DFT results

PBEsol run on single Si adatom on the Ag(110) surface (remark: the same calculation in r2SCAN+rVV10 missed its lab check on barriers) finished: lowest-barrier direction's hop activation energy = 0.315 eV, surface migration energy by the hopping mechanism, second easiest direction = 1.351 eV, E_exch, barrier for swapping with a top-layer atom = 0.301 eV